First-principles data

DFT (r2SCAN) predicts that Rb2Li3Cl5 (Immm) has a minimum Li–Cl interatomic distance of 2.39 angstrom and a minimum Rb–Cl interatomic distance of 3.33 angstrom. DFT (r2SCAN) gives LiNiPa2S5 (Cmc21) a nickel 3d occupation number per atom of 8.8, a centre of gravity of the occupied Ni 3d states with respect to the Fermi energy of -1.77 eV, a protactinium 6d occupation number per atom of 2.6, a protactinium 5f occupation number per atom of 1.7, a centre of gravity of the occupied Pa 5f states with respect to the Fermi energy of -1.56 eV and a sulfur 3p occupation number per atom of 4.5. DFT (r2SCAN) gives Bi3AlMo2O12 (#15) a modulus of rigidity of 41.6 GPa, a tensile modulus of 107 GPa, a Poisson's ratio of 0.29, a ρ of 7.06 g/cm^3, a modulus of hydrostatic compression of 83.8 GPa and a universal anisotropy index (5G_V/G$_R$ + K$_V$/K$_R$ − 6) of 0.51. DFT (r2SCAN) predicts that monoclinic Y$_4$NSeS$_2$ (P2/m) has a visible light transmission (VLT) through a 10 nm film of 60 %, a width of the hyperbolic region of 0.00 eV and an absorptive part ε$_2$ of the interband dielectric function averaged from 800 to 2500 nm of 22. DFT (r2SCAN) predicts that tetragonal Ga$_2$In$_5$ (P4/mbm) has a width of the hyperbolic region of 0.00 eV and an absorptive part ε$_2$ of the interband dielectric function averaged from 800 to 2500 nm of 96. DFT (r2SCAN) gives trigonal In$_2$MgLa$_3$ (P-3m1) an ω$_p$ of 2.06 eV, an RMS Fermi velocity of 2.61 ×10⁵ m/s, an interconnect figure of merit ρλ of 36.0 ×10⁻¹⁶ Ω m², a minimum plasma frequency of 2.04 eV, a largest principal value of ω$_p$ of 2.08 eV and a ρλ product along the best axis of 30.3 ×10⁻¹⁶ Ω m². DFT (r2SCAN) predicts that orthorhombic ZnAu$_8$ (Immm) (remark: metallic, and in good metals electrons carry most of the heat) has a Pugh ratio (K/G) of 10.2, a compressional wave velocity of 3.11 km s⁻¹, a S-wave velocity V$_S$ of 0.92 km s⁻¹, a Debye velocity of 1.04 km s⁻¹, a Debye temperature of 121 K and a κ$_L$,min of 0.41 W/m·K. DFT (r2SCAN) predicts that tetragonal IrRu$_2$La$_5$ (I4/mcm) has a R(450 nm) of 57 %, a R(550 nm) of 61 %, a R(633 nm) of 61 % and a R(650 nm) of 62 %. DFT (r2SCAN) gives cubic AmKFr$_2$F$_6$ (Fm-3m) an average Bader volume per Fr atom of 41.5 Å^3, an average Bader volume per K atom of 18.4 Å^3, an average Bader volume per Am atom of 17.9 Å^3 and an average Bader volume per F atom of 17.9 Å^3. r²SCAN+SOC gives RbGaBP2O8(OH) (P21/c) a VB spin splitting of 0.00 meV, a linear spin-splitting coefficient for holes of 0.00 eV Å, a SOC-induced conduction-band spin splitting of 0.00 meV and a conduction-band spin-splitting constant α of 0.00 eV Å. r²SCAN+rVV10 gives cubic La$_4$PS$_3$ (Pm-3m) a D(E$_F$) of 0.45 per eV per atom. r²SCAN+rVV10 gives orthorhombic MnRbSbSe$_3$ (Cmc2$_1$) an antimony 5p occupation number per atom of 2.4, a selenium 4p occupation number per atom of 4.8 and a centre of gravity of the occupied Se 4p states with respect to the top of the valence band of -2.60 eV.